monoclinic C3H6S (space group No. 14); r2SCAN+D3(BJ); E_form: -0.10 eV atom⁻¹
triclinic C22H2F10O2S3 (space group No. 2); SevenNet-l3i5+D3(BJ) (machine-learned potential); E_form: -0.50 eV atom⁻¹
tetragonal CdTiPt6 (space group No. 123); rMS-RPBEl (remark: doubtful: it includes the strain energy of another functional's geometry); E_form: -0.61 eV atom⁻¹
trigonal SnHfMoS6 (space group No. 156); rev-vdW-DF2; E_form: -0.93 eV atom⁻¹
tetragonal Mg5Hf3 (space group No. 139); HSE06; E_form: 0.21 eV atom⁻¹
tetragonal TaNbRu3Co3 (space group No. 115); r²SCAN; E_form: -0.10 eV atom⁻¹
VPd4Au3 (space group Fmmm); PET-OMat-S (machine-learned potential); E_form: -0.18 eV atom⁻¹
orthorhombic CuOBr (space group No. 33); r2SCAN+D3(BJ); E_form: -0.46 eV atom⁻¹
orthorhombic HfTi3O8 (space group No. 21); WC (remark: doubtful: it includes the strain energy of another functional's geometry); E_form: -3.30 eV atom⁻¹
trigonal BiSb5Se6Te3 (space group No. 156); r2SCAN+D3(BJ); E_form: -0.22 eV atom⁻¹
monoclinic Au2CdSiS3Se (space group No. 8); WC (remark: doubtful: it includes the strain energy of another functional's geometry); E_form: -0.27 eV atom⁻¹
Sn2CoNi9 (space group P4/mmm); r²SCAN; E_form: -0.07 eV atom⁻¹
tetragonal Hf3TiO8 (space group No. 121); MS-PBEl; E_form: -3.34 eV atom⁻¹
ZrMnSb (space group P4/nmm); WC (remark: doubtful: it includes the strain energy of another functional's geometry); E_form: -0.34 eV atom⁻¹
hexagonal NbVCo6 (space group No. 187); RPA@r2SCAN (remark: doubtful: it includes the strain energy of another functional's geometry); E_form: -0.07 eV atom⁻¹
orthorhombic MgCd2Te3 (space group No. 21), C222 order with 27% unlike pairs; PET-MAD-S 1.6 (machine-learned potential); E_form: -0.65 eV atom⁻¹
tetragonal WRhNi2 (space group No. 139); PBEsol; E_form: -0.13 eV atom⁻¹
Fe2PdNi5 (space group Pbam); r²SCAN (remark: doubtful: it includes the strain energy of another functional's geometry); E_form: -0.10 eV atom⁻¹
BaSiN2 (space group I-42d); MACE-MPA-0 (machine-learned potential); E_form: -1.07 eV atom⁻¹
cubic TiFe5 (space group No. 216); PBEsol; E_form: -0.13 eV atom⁻¹
CsKOsO4 (space group I-4); BLYP; E_form: -1.67 eV atom⁻¹
cubic W3Ir (space group No. 223); PBEsol; E_form: -0.03 eV atom⁻¹
triclinic Pt3AgAu (space group No. 1); PBEsol; E_form: 0.00 eV atom⁻¹
triclinic AgAuGa2Se8 (space group No. 2); r²SCAN; E_form: -0.19 eV atom⁻¹
tetragonal FePt2Rh (space group No. 119); r²SCAN (remark: doubtful); E_form: -0.21 eV atom⁻¹
PdZn2Al (space group P63/mmc); LAK (remark: doubtful: it includes the strain energy of another functional's geometry); E_form: -0.33 eV atom⁻¹
orthorhombic RuAl2 (space group No. 63); AM05; E_form: -0.60 eV atom⁻¹
In2TeSe (space group P3m1), P3m1 order with 17% unlike pairs; r2SCAN+D3(BJ); E_form: -0.54 eV atom⁻¹
orthorhombic Hf2C3 (space group No. 63); r²SCAN; E_form: -0.22 eV atom⁻¹
tetragonal Ba6CdAu (space group No. 139); r2SCAN+rVV10; E_form: -0.26 eV atom⁻¹
cubic Sn3HgS4 (space group No. 215); PET-OMAD-S (machine-learned potential); E_form: -0.13 eV atom⁻¹
tetragonal Al2GeO (space group No. 122); PBEsol; E_form: -0.97 eV atom⁻¹